Calculations on rhombohedral ZnP2N4(11-20) surface (R-3) (outermost layer ZnP2, subsurface 6 N) with DFT (r2SCAN) yield a change in distance of the outermost Zn atoms from the slab midplane on relaxation of -0.59 Å.
With DFT (r2SCAN), we obtain for tetragonal PrMn2Si2(101) surface (I4/mmm) (outermost layer a half layer of Pr, subsurface Mn) a change in distance of the outermost Pr atoms from the slab midplane on relaxation of -0.23 Å.